Simulation summary

r2SCAN meta-GGA predicts that Cs substituting for Na (site 2 of 2) in Na2SrSnI6 in R3 (1 in 6) has a calculated largest energy gap near the Fermi level of 3.233 eV and a calculated electronic gap between occupied and empty levels of 3.233 eV.

r2SCAN+D3(BJ) gives substitutional niobium on the tantalum site (Nb_Ta) (next to 4 S and 2 Se) in Ta3MoS6Se2 in Imm2, No. 44 (substituted fraction x = 1/6) a ΔE_sub of -0.06 eV.

DFT-LDA predicts that a neutral selenium antisite on the gallium site (Se_Ga) in In2GaTe2Se in I4mm, No. 107 (30-atom simulation cell, with respect to the elemental phases) (remark: doubtful: it includes the strain energy of another functional's geometry) has a formation enthalpy of 0.53 eV.

SOGGA predicts that a neutral Al-on-Pd antisite (4-fold site) in La2Pd3CuAl4 in P-4m2 (30-atom cell, from the pure elements) (remark: doubtful: it includes the strain energy of another functional's geometry) has a formation enthalpy of 0.77 eV.